First-principles data

TbTmGeI2 [P3m1] by r²SCAN+rVV10 → minimum thulium–germanium bond distance d_min 2.84 angstrom, minimum terbium–germanium bond distance d_min 2.88 angstrom, minimum thulium–iodine bond distance d_min 3.11 angstrom, minimum terbium–iodine bond distance d_min 3.15 angstrom
rhombohedral CoLa2Sr [#166] by DFT (r2SCAN) → minimum lanthanum–cobalt bond distance d_min 2.78 angstrom, Sr–Sr nearest-neighbor distance 4.11 angstrom
rhombohedral Ag3SrSe3 [#148] by r²SCAN+rVV10 → minimum silver–selenium bond distance d_min 2.65 angstrom, minimum strontium–selenium bond distance d_min 3.08 angstrom
monoclinic PtCe2Si2 [#12] by DFT (r2SCAN) → Si–Si nearest-neighbor distance 2.37 angstrom, minimum platinum–silicon bond distance d_min 2.45 angstrom, minimum cerium–platinum bond distance d_min 3.05 angstrom, minimum cerium–silicon bond distance d_min 3.06 angstrom
monoclinic Rh2Zr6Sc [#12] by DFT (r2SCAN) → minimum zirconium–rhodium bond distance d_min 2.75 angstrom, minimum scandium–rhodium bond distance d_min 2.94 angstrom
orthorhombic Ga6RhRu5 [#71] by DFT (r2SCAN) → minimum ruthenium–gallium bond distance d_min 2.58 angstrom, minimum rhodium–gallium bond distance d_min 2.61 angstrom
tetragonal Ru5Ta2B2As [#127] by DFT (r2SCAN) → minimum ruthenium–boron bond distance d_min 2.18 angstrom, minimum ruthenium–arsenic bond distance d_min 2.55 angstrom, minimum tantalum–boron bond distance d_min 2.63 angstrom
hexagonal CrNdGe3 [#194] by DFT (r2SCAN) → Ge–Ge nearest-neighbor distance 2.54 angstrom, minimum chromium–germanium bond distance d_min 2.55 angstrom, minimum neodymium–germanium bond distance d_min 3.09 angstrom